Computed values

At the DFT-PBE level, ordered In0.2Ga0.2Al0.6As (space group R3m, rhombohedral) ((0001) biaxial strain, ε = -0.75%) shows an average electron effective mass of 0.05 m₀.